Calculated properties

At the r2SCAN+D3(BJ) level, Ga replacing Cd (Ga(Cd)) (next to 4 Te) in ordered Mg0.5Cd0.5S0.25Te0.75 in Pmm2 (1 in every 8 substituted) (remark: doubtful: it includes the strain energy of another functional's geometry) shows a substitution energy E_sub of 1.16 eV.

According to r²SCAN, Ta replacing Zr (Ta(Zr)) (6-fold site) in ordered ZrS0.5SeTe0.5 in P3m1 (1 in every 8 substituted) (remark: doubtful: it includes the strain energy of another functional's geometry) has a substitution energy E_sub of 1.93 eV.

At the MACE-MPA-0 (machine-learned potential) level, Sn replacing Al (Sn(Al)) (site 3 of 5) in ordered W0.5Mo0.5Al5 in P312 (1 in every 30 substituted) shows a substitution energy E_sub of 1.06 eV.

According to PBEsol, Cd replacing Zn (Cd(Zn)) in BeZnO2 in P3m1 (1 in every 9 substituted) (remark: doubtful: it includes the strain energy of another functional's geometry) has a substitution energy E_sub of 1.76 eV.

According to RPBE, Bi replacing Sn (Bi(Sn)) in SnSi2 in I-4m2 (1 in every 10 substituted) (remark: doubtful: it includes the strain energy of another functional's geometry) has a substitution energy E_sub of 1.14 eV.

According to r²SCAN, Zn replacing Ga (Zn(Ga)) (site 2 of 4) in Ga4B2P5Sb in P3m1 (1 in every 16 substituted) (remark: doubtful: it includes the strain energy of another functional's geometry) has a substitution energy E_sub of 0.18 eV.

At the LDA level, In replacing Ga (In(Ga)) (site 2 of 2) in Ga2AlAs3 in P6_3mc (1 in every 12 substituted) (remark: doubtful: it includes the strain energy of another functional's geometry) shows a substitution energy E_sub of 0.35 eV.

According to PBEsol, Sb replacing As (Sb(As)) in ordered InP0.5As0.5 in Pmn2_1 (1 in every 8 substituted) has a substitution energy E_sub of 0.44 eV.

According to PET-OMat-S+D3(BJ) (machine-learned potential), Br substituting for S (site 4 of 4) in Cd2Zn3S4Se in Cm (1 in 12) has a substitution energy E_sub of 0.89 eV.

At the PBE level, Br replacing S (Br(S)) (site 4 of 4) in ordered W0.25Mo0.75S2 in P-6m2 (1 in every 24 substituted) (remark: doubtful: it includes the strain energy of another functional's geometry) shows a substitution energy E_sub of 2.01 eV.

According to PBE+D3(BJ), N replacing S (N(S)) (site 1 of 5) in ordered HfSnSe1.5S2.5 in P1 (1 in every 10 substituted) (remark: doubtful) has a substitution energy E_sub of 1.66 eV.

According to AM05, Sb replacing Ge (Sb(Ge)) (site 1 of 2) in ordered Ge1.5Sn1.5N4 in C2 (1 in every 6 substituted) (remark: doubtful: it includes the strain energy of another functional's geometry) has a substitution energy E_sub of 2.62 eV.

At the r²SCAN level, In replacing Sn (In(Sn)) in Y2Al3SnSi in Cm (1 in every 4 substituted) shows a substitution energy E_sub of 0.24 eV.

At the PET-OMat-S (machine-learned potential) level, Sr replacing Ba (Sr(Ba)) in Ba2TiNbO6 in P4/mmm (1 in every 6 substituted) shows a substitution energy E_sub of -0.13 eV.

According to r2SCAN+D3(BJ)-ATM, O replacing N (O(N)) (site 1 of 2) in Hf3CN2 in C2/c (1 in every 12 substituted) (remark: doubtful: it includes the strain energy of another functional's geometry) has a substitution energy E_sub of -1.20 eV.

At the PBE level, Sb replacing Si (Sb(Si)) (site 2 of 3) in a sheet of Si3H (1 in every 24 substituted) (remark: doubtful: it includes the strain energy of another functional's geometry) shows a substitution energy E_sub of 1.23 eV.

According to r²SCAN, Sb replacing Si (Sb(Si)) in zinc-blende Si0.5Ge0.5 in F-43m (1 in every 27 substituted) has a substitution energy E_sub of 1.07 eV.

At the PBE level, Al replacing Si (Al(Si)) (next to 1 Pd, 5 Pt and 2 Si) in Pt3PdGeSi3 in Pm (1 in every 12 substituted) (remark: doubtful: it includes the strain energy of another functional's geometry) shows a substitution energy E_sub of -0.94 eV.

According to MACE-MPA-0 (machine-learned potential), Al replacing Si (Al(Si)) (site 2 of 4) in SiO2 in P1 (1 in every 8 substituted) has a substitution energy E_sub of 1.48 eV.

At the SevenNet-l3i5 (machine-learned potential) level, Ge substituting for N (site 1 of 2) in Sc2InN3 in Immm (1 in 15) shows a substitution energy E_sub of 4.21 eV.

According to PBE, Al replacing Zn (Al(Zn)) in Sr2ZnN2 in I4/mmm (1 in every 5 substituted) (remark: doubtful: it includes the strain energy of another functional's geometry) has a substitution energy E_sub of -0.40 eV.

According to PET-OMAD-S+D3(BJ) (machine-learned potential), P replacing S (P(S)) (site 2 of 5) in ordered Hg0.4Zn0.6S in Cm (1 in every 15 substituted) has a substitution energy E_sub of 2.35 eV.

According to r2SCAN+D3(BJ), La replacing Ba (La(Ba)) in Ba2CaMoO6 in I4/m (1 in every 6 substituted) (remark: doubtful: it includes the strain energy of another functional's geometry) has a substitution energy E_sub of -0.57 eV.

At the PBEsol level, O replacing N (O(N)) in Zr4C3N in R-3m (1 in every 4 substituted) shows a substitution energy E_sub of -1.84 eV.